DFT results

Calculations on an O atom (bonded to 2 In and 1 Ga at 1.86 to 2.20 Å) in amorphous oxide of In and Ga in the atomic ratio 3:1 (non-defective cell, melt-quench realization 1) with r²SCAN (remark: such values missed their lab check; a learned potential made the glass) yield an oxygen-17 quadrupolar coupling C_Q of 5.21 MHz and a η$_{Q}$ of 0.38.

With r²SCAN, we obtain for an O atom (bonded to 2 In and 1 Ga at 1.84 to 2.29 Å) in a-InGaZnO$_{4}$ model prepared by cooling at 270 K/ps (non-defective cell, melt-quench realization 6) (remark: such values missed their lab check; a learned potential made the glass) an oxygen-17 quadrupolar coupling C_Q of 5.91 MHz and a η$_{Q}$ of 0.63.

Calculations on an O atom (bonded to 1 Ga and 2 Zn at 1.84 to 1.89 Å) in In-Ga-Zn oxide (amorphous, 1:3:6 metal atomic ratio) (non-defective cell, melt-quench realization 3) with r2SCAN with semicore states (remark: such values missed their lab check; a learned potential made the glass) yield an oxygen-17 quadrupolar coupling C_Q of 5.63 MHz.

Calculations on an O atom (bonded to 1 In and 2 Ga; 3.11 Å from the defect) at an O vacancy (charge 0; the missing O was bonded to 1 In, 1 Ga and 1 Zn; nearest metals Ga at 1.5 Å, In at 1.7 Å, Zn at 2.0 Å, Ga at 3.1 Å and Zn at 3.5 Å) in In-Ga-Zn oxide (amorphous, 2:1:1 metal atomic ratio) with LAK on r2SCAN geometries (remark: such values missed their lab check; a learned potential made the glass) yield an oxygen-17 quadrupolar coupling C_Q of 3.79 MHz.

Calculations on an O atom (bonded to 2 In and 2 Ga; 2.55 Å from the defect) at an O vacancy holding one H (charge -1; as H on metal; the missing O was bonded to 2 In and 1 Ga; nearest metals Ga at 1.5 Å, In at 2.0 Å, In at 2.4 Å, Ga at 3.0 Å and Ga at 3.4 Å) in amorphous oxide of In and Ga in the atomic ratio 1:2 with r²SCAN (remark: such values missed their lab check; a learned potential made the glass; metals trap two of the electrons, and in HSE06 such forms are almost never as stable as charge +1) yield an oxygen-17 quadrupolar coupling C_Q of -2.38 MHz and a η$_{Q}$ of 0.52.

With HSE06 on r2SCAN geometries, we obtain for an O atom (bonded to 4 Zn; 3.76 Å from the defect) at interstitial H (charge -1; as a hydroxyl; nearest metals Zn at 2.2 Å, Zn at 2.3 Å, Zn at 2.4 Å, Zn at 2.6 Å and In at 2.8 Å) in amorphous oxide of In and Zn in the atomic ratio 1:3 (remark: such values missed their lab check; a learned potential made the glass; it may ionize in a larger cell; metals trap two of the electrons, and in HSE06 such forms are almost never as stable as charge +1) an oxygen-17 quadrupolar coupling C_Q of 2.24 MHz.

Calculations on an O atom (bonded to 2 In and 2 Zn; 2.87 Å from the defect) at an O vacancy holding one H (charge +1; as H on metal; the missing O was bonded to 3 In and 1 Zn; nearest metals Zn at 2.0 Å, In at 2.2 Å, In at 2.2 Å, In at 2.7 Å and Zn at 3.3 Å) in amorphous oxide of In and Zn in the atomic ratio 1:1 with LAK on r2SCAN geometries (remark: such values missed their lab check; a learned potential made the glass; the sign means little, as η is near 1) yield an oxygen-17 quadrupolar coupling C_Q of -1.11 MHz.

Calculations on an O atom (bonded to 2 In, 1 Ga and 1 Zn; 3.11 Å from the defect) at an O vacancy (charge 0; the missing O was bonded to 3 In; nearest metals In at 1.8 Å, In at 1.8 Å, In at 2.1 Å, Ga at 3.6 Å and Zn at 3.7 Å) in In-Ga-Zn oxide (amorphous, 3:1:2 metal atomic ratio) with r²SCAN (remark: such values missed their lab check; a learned potential made the glass) yield an oxygen-17 quadrupolar coupling C_Q of 3.88 MHz and a η$_{Q}$ of 0.42.

With LAK on r2SCAN geometries, we obtain for an O atom (bonded to 4 Zn; 2.91 Å from the defect) at an O vacancy holding two H (charge +2; as one H on metal and a hydroxyl; the missing O was bonded to 2 In and 2 Zn; nearest metals In at 2.0 Å, Zn at 2.5 Å, In at 2.8 Å, Zn at 3.1 Å and Zn at 3.5 Å) in In-Ga-Zn oxide (amorphous, 1:1:2 metal atomic ratio) (remark: such values missed their lab check; a learned potential made the glass; the sign means little, as η is near 1) an oxygen-17 quadrupolar coupling C_Q of -2.42 MHz.

Calculations on an O atom (bonded to 1 In and 2 Ga at 1.81 to 2.24 Å) in amorphous In-Ga oxide (In:Ga = 1:1) (defect-free, quenched sample 2) with LAK on r2SCAN geometries (remark: such values missed their lab check; a learned potential made the glass) yield an oxygen-17 quadrupolar coupling C_Q of 4.61 MHz.

With r2SCAN with semicore states, we obtain for an O atom (bonded to 3 Ga at 1.83 to 1.92 Å) in amorphous Ga2O3 (defect-free, quenched sample 3) (remark: such values missed their lab check; a learned potential made the glass) an oxygen-17 quadrupolar coupling C_Q of 5.36 MHz.

Calculations on an O atom (bonded to 3 In and 1 Zn; 3.65 Å from the defect) at interstitial H (charge +1; as a hydroxyl; nearest metals In at 2.6 Å, In at 2.7 Å, Zn at 2.9 Å, In at 2.9 Å and In at 3.1 Å) in In-Ga-Zn oxide (amorphous, 3:1:1 metal atomic ratio) with HSE06 on r2SCAN geometries (remark: such values missed their lab check; a learned potential made the glass) yield an oxygen-17 quadrupolar coupling C_Q of -3.12 MHz.